Simulation summary

compound; system; functional; remark; mean reaction energy (from zero up to this coverage) [eV]
S adsorbed on clean Ru(0001), coverage 7.9 nm⁻²; reaction H2S(g) → S(surface) + H2(g), in-plane supercell area: 0.76 nm2; rev-vdW-DF2//r2SCAN+rVV10; r2SCAN+rVV10 missed its lab check; -2.24
Si(100) slab with Br surface coverage of 3.4 atoms per square nanometre, built from the bare p(2×2) surface with buckled dimers; reaction HBr(g) → Br(surface) + 1/2 H2(g), in-plane supercell area: 1.18 nm2; r2SCAN+rVV10; this method missed its lab check on metals; -1.95